Task: estimate the r2SCAN result for LaTlSe2 (R-3m).
Answer: direction-averaged hole mass m_h (harmonic mean) 0.360 m_0, modulus of rigidity (Hill average) 20.55 GPa, Hill-averaged Young's modulus 52.31 GPa, C11 70.34 GPa and C12 22.86 GPa

Task: estimate the TM result for SiO2 (P6322) (-2% uniaxial strain along [1-100]) (remark: doubtful).
Answer: direction-averaged hole mass m_h (harmonic mean) 1.667 m_0

Task: estimate the PBEsol result for K3AsP2 (C2/c, No. 15) (under uniaxial strain of -0.8% in the [100] direction) (remark: doubtful).
Answer: direction-averaged hole mass m_h (harmonic mean) 2.240 m_0

Q: What does GLLB-SC give for OII-hafnium(IV) oxide (+1.5% isotropic strain within the (001) plane)?
A: The direction-averaged hole mass m_h (harmonic mean) is 1.009 m_0.

Q: What does r2SCAN give for IrSbP (P2_1/c, No. 14) (ε_biax = +1.6% in the (001) plane, all other strains zero) (remark: doubtful)?
A: The direction-averaged hole mass m_h (harmonic mean) is 0.297 m_0.

Q: What does r2SCAN give for magnesium metagermanate (MgGeO3) (P2_1/m, No. 11) (under uniaxial strain of -3% in the [010] direction)?
A: The direction-averaged hole mass m_h (harmonic mean) is 3.166 m_0.

Q: What does rev-vdW-DF2 give for CuAs2O4 (P42/mbc) (+1.5% biaxial strain in the (110) plane) (remark: doubtful)?
A: The direction-averaged hole mass m_h (harmonic mean) is 2.986 m_0.

Q: What does PBEsol give for Zn2SSe (Cm, No. 8)?
A: The direction-averaged hole mass m_h (harmonic mean) is 0.370 m_0.

Task: estimate the PBEsol result for an ultrathin sheet of As4S3Te3 (biaxial in-plane strain ε = -1.5%).
Answer: direction-averaged hole mass m_h (harmonic mean) 0.268 m_0, strain energy per atom 2.679 meV per atom and avg. in-plane σ_2D (tension > 0) -1.121 N/m

Task: estimate the LDA result for Ag2PbSiSe2Te2 (C2).
Answer: direction-averaged hole mass m_h (harmonic mean) 0.534 m_0

Q: What does SCAN+rVV10 give for Ga2TeSe4 (I4/m)?
A: The direction-averaged hole mass m_h (harmonic mean) is 0.922 m_0.

Q: What does HSE06 give for Cs2ThCl6 (Fm-3m, No. 225) (remark: doubtful)?
A: The direction-averaged hole mass m_h (harmonic mean) is 2.801 m_0.

Task: estimate the LDA result for Cs2PdTe2 (Immm, No. 71).
Answer: direction-averaged hole mass m_h (harmonic mean) 0.846 m_0

Q: What does vdW-DF-C09 give for WCl6 (R-3) (at 4.5 GPa)?
A: The direction-averaged hole mass m_h (harmonic mean) is 0.571 m_0.

Task: estimate the rev-vdW-DF2 result for Pb5CdSe3S3 (P4/mmm, No. 123) (remark: doubtful: the gap is so narrow that the bands may be inverted).
Answer: direction-averaged hole mass m_h (harmonic mean) 0.124 m_0

Q: What does PBEsol give for PbCdS2 (P3m1, No. 156) (external pressure of 0.5 GPa) (remark: doubtful)?
A: The direction-averaged hole mass m_h (harmonic mean) is 0.722 m_0.

Task: estimate the LDA result for C6H4BCl3N2Se (C2/m, No. 12) (external pressure of 3 GPa) (remark: doubtful).
Answer: direction-averaged hole mass m_h (harmonic mean) 1.858 m_0

Task: estimate the PBEsol result for Lu6TeO12 (R-3) (on the lattice of Bi6TeO12).
Answer: direction-averaged hole mass m_h (harmonic mean) 3.910 m_0, modulus of rigidity (Hill average) 45.41 GPa, Hill-averaged Young's modulus 110.1 GPa, C11 100.6 GPa and C12 24.99 GPa

Q: What does r2SCAN give for Ga2S2Te (I41md) (-0.5% uniaxial strain along [100]) (remark: doubtful)?
A: The direction-averaged hole mass m_h (harmonic mean) is 1.683 m_0.

Q: What does PBEsol give for CdAuF5 (P-1, No. 2)?
A: The direction-averaged hole mass m_h (harmonic mean) is 1.967 m_0.

Task: estimate the r2SCAN result for CaLa2PbO6 (R-3).
Answer: direction-averaged hole mass m_h (harmonic mean) 1.255 m_0, modulus of rigidity (Hill average) 47.75 GPa, Hill-averaged Young's modulus 121.2 GPa, C11 197.2 GPa and C12 89.26 GPa

Experiment gives unstrained ZnSiP2 (I-42d) a hole mass of 0.4 m_e (300 K, Hall effect).
Task: estimate the r2SCAN result for chalcopyrite zinc silicon diphosphide (-2.4% isotropic strain within the (110) plane).
Answer: direction-averaged hole mass m_h (harmonic mean) 0.290 m_0, strain energy per atom 14.32 meV per atom and mean biaxial stress (tension positive) -5.160 GPa

Task: estimate the r2SCAN result for InSc2Al4N7 (R3m, No. 160) (constrained to the InGa2Al4N7 lattice).
Answer: direction-averaged hole mass m_h (harmonic mean) 0.801 m_0

Task: estimate the r2SCAN result for K2CdCl4 (C2/m, No. 12) (remark: doubtful).
Answer: direction-averaged hole mass m_h (harmonic mean) 1.414 m_0

Q: What does rVV10 give for C8H14O4 (P1, No. 1) (-0.5% isotropic strain within the (010) plane) (remark: doubtful: the cell may not be fully relaxed)?
A: The direction-averaged hole mass m_h (harmonic mean) is 4.558 m_0.

Task: estimate the optB88-vdW result for tetragonal tungstia (P4/ncc, No. 130) (under uniaxial strain of +2.4% in the [100] direction).
Answer: direction-averaged hole mass m_h (harmonic mean) 1.590 m_0

Q: What does r2SCAN give for strontium pyrotantalate (Sr2Ta2O7) (Cmc2_1, No. 36) (+3% isotropic strain within the (001) plane) (remark: doubtful)?
A: The direction-averaged hole mass m_h (harmonic mean) is 1.938 m_0.

Q: What does r2SCAN give for MgHgSn2P4 (I-4, No. 82)?
A: The direction-averaged hole mass m_h (harmonic mean) is 0.250 m_0, the modulus of rigidity (Hill average) is 31.01 GPa, the Hill-averaged Young's modulus is 80.21 GPa, the C11 is 91.48 GPa and the C12 is 51.44 GPa.

Q: What does mBEEF give for bromoform (CHBr3) (P6_3, No. 173) (external pressure of 2 GPa) (remark: doubtful)?
A: The direction-averaged hole mass m_h (harmonic mean) is 1.285 m_0.

Q: What does r2SCAN+SOC give for anatase-type SnO2 (I41/amd) (on the lattice of ZrO2) (remark: doubtful)?
A: The direction-averaged hole mass m_h (harmonic mean) is 5.199 m_0.

Task: estimate the PBEsol result for Ca2Ta2O7 (Fd-3m) (-2% biaxial strain in the (001) plane).
Answer: direction-averaged hole mass m_h (harmonic mean) 1.536 m_0, strain energy per atom 10.59 meV per atom and mean biaxial stress (tension positive) -6.439 GPa

Q: What does TASK give for CH3GeNO (Pnma, No. 62) (external pressure of 2 GPa)?
A: The direction-averaged hole mass m_h (harmonic mean) is 2.747 m_0.